* monoclinic zirconium(IV) oxide, F–H complex (F$_\text{i}$–H$_\text{i}$), charge +1, spin 1/2, about C1 symmetry, nucleus: Zr with 7 O at 2.06 to 2.33 Å and 1 F at 2.25 Å, 2.23 Å from the atom with the most spin: DD-PBE0 on HSE06 geometries (remark: the isotropic part lacks core polarization) ⁹¹Zr anisotropic hyperfine coupling constant b (A∥ = a + 2b) -1.33 MHz
* hafnium zirconate (Pc), F substituting for O (FO), polar orthorhombic phase, Hf and Zr in alternate (001) planes, charge 0, spin 1/2, on the O site with 1 Hf and 2 Zr at a mean 2.11 Å, about C1 symmetry, nucleus: Zr with 7 O at 2.07 to 2.22 Å, 3.33 Å from the atom with the most spin: PBEsol on HSE06 geometries (remark: hardly checked against measurements for such a metal; the orbital term is left out, and may be large; the isotropic part lacks core polarization) ⁹¹Zr anisotropic hyperfine coupling constant b (A∥ = a + 2b) -4.60 MHz